Simulation summary

Calculations on aqueous [Ce(C6H4O2)2(OH)(H2O)]²⁻ (roughly trigonal prismatic, doublet, ligand bound by 4 phenolic O; ligand, in any protonation state: catecholate) with ωB97M-V/SMD//B3LYP-D4 with no outer waters yield an intrinsic atomic orbital charge on Ce of 1.33 e, a mean intrinsic atomic orbital charge per catecholate ligand of -1.37 e, an intrinsic atomic orbital charge on the water ligand of 0.01 e, an intrinsic atomic orbital charge on the hydroxide ligand of -0.60 e, an intrinsic atomic orbital charge on the most positive H of 0.409 e and a spin population on Ce of 1.01.